{"formula": "ordered LaI2.25Br0.75", "sg": "P1", "xc": "DFT (PBEsol)", "ρ_calc [g/cm^3]": 5.57}
{"formula": "ScMgIn", "sg": "Cmmm", "xc": "DFT (r2SCAN)", "ρ_calc [g/cm^3]": 4.58, "E_compound − E_competing phases [meV per atom]": 39, "E_coh [eV atom⁻¹]": 3.06, "density of states at the Fermi energy [per eV per atom]": 0.55}
{"formula": "Ti3Mo2Al3", "sg": "Pn-3m", "xc": "DFT (PBE)", "ρ_calc [g/cm^3]": 5.46, "E_compound − E_competing phases [meV per atom]": 172, "E_coh [eV atom⁻¹]": 5.01, "density of states at the Fermi energy [per eV per atom]": 1.16}
{"formula": "LiRh", "sg": "Pm-3m", "xc": "DFT (PBE)", "ρ_calc [g/cm^3]": 7.37, "E_coh [eV atom⁻¹]": 3.62, "density of states at the Fermi energy [per eV per atom]": 1.20}
{"formula": "Rb2Al2H3", "sg": "Pmma", "xc": "DFT (r2SCAN)", "ρ_calc [g/cm^3]": 2.11, "E_compound − E_competing phases [meV per atom]": 80, "E_coh [eV atom⁻¹]": 2.38, "density of states at the Fermi energy [per eV per atom]": 0.05}
{"formula": "V3GaB4", "sg": "P-6m2", "xc": "DFT (PBE)", "ρ_calc [g/cm^3]": 5.70, "E_compound − E_competing phases [meV per atom]": 48, "E_coh [eV atom⁻¹]": 6.15, "density of states at the Fermi energy [per eV per atom]": 0.54}
{"formula": "LuRhIn5", "sg": "P4/mmm", "xc": "DFT (r2SCAN)", "ρ_calc [g/cm^3]": 9.05, "E_compound − E_competing phases [meV per atom]": -16, "E_coh [eV atom⁻¹]": 3.58, "density of states at the Fermi energy [per eV per atom]": 0.31}
{"formula": "RbY2SbSe2", "sg": "P-3m1", "xc": "DFT (r2SCAN)", "ρ_calc [g/cm^3]": 4.90, "E_compound − E_competing phases [meV per atom]": 14, "E_coh [eV atom⁻¹]": 4.57}
{"formula": "Pd2AuHg", "sg": "Fm-3m", "xc": "DFT (r2SCAN)", "ρ_calc [g/cm^3]": 15.03, "E_compound − E_competing phases [meV per atom]": -14, "E_coh [eV atom⁻¹]": 3.23, "density of states at the Fermi energy [per eV per atom]": 0.30}
{"formula": "BaCa2I3Br3", "sg": "P21/m", "xc": "DFT (PBE)", "ρ_calc [g/cm^3]": 2.67, "E_compound − E_competing phases [meV per atom]": 40, "E_coh [eV atom⁻¹]": 3.42}
{"formula": "Cr2VWO8", "sg": "Immm", "xc": "PBE+U", "ρ_calc [g/cm^3]": 6.11}
{"formula": "CsCuF3", "sg": "Cmcm", "xc": "DFT (r2SCAN)", "ρ_calc [g/cm^3]": 4.72, "E_compound − E_competing phases [meV per atom]": 59, "E_coh [eV atom⁻¹]": 3.74}